Computed values

When LaYAsSb [R3m] is calculated with hybrid DFT (HSE06), the theoretical bandgap is 0.00 eV.